Simulation summary

bare GaN (10$\bar{1}$0) substrate, surface N atom (bonded to H and 3 Ga; level with the adsorbate-free surface's top heavy atom) beside reacted hexafluoroacetylacetone (enol) (split into C5HF6O2 (on Ga and N) and H (on N)), θ = 1.01 nm⁻² by r²SCAN on r²SCAN+rVV10 geometries (remark: other products may be lower) -> Bader charge of N (ground state) -1.50 e, Bader charge of N (with the core hole, counting its charge) -1.34 e